Computed values

crystal; space group; case; theory; remark; result
(11-1)-oriented Cd2Zn2Te3Se surface; C2; terminated by ZnTe over CdTe and, on the other side, terminated by Se over CdZn; r²SCAN+rVV10; -; "avg. surface energy γ_s 0.42 J m⁻²; mean tensile surface stress averaged over in-plane directions 0.3 N/m"
PtHg2; P4/mmm; (100) surface, ending in half a plane of Hg over PtHg; r²SCAN; -; mean in-plane tensile surface stress 1.3 N/m
Cr5Ge3; I4/mcm; dilute In solute; r²SCAN; "it replaces Ge; with a chemical potential of -0.03 eV for the replaced atom"; dissolution energy from the elemental solute 0.65 eV
Zr0.879Sn0.121Se2; P-3m1; random solid solution; r²SCAN+rVV10; -; "heat of mixing 20.3 meV per atom; Ω (regular solution model) 0.571 eV per shared site; density 5.42 g/cc; excess volume relative to Vegard's law 0.4 %"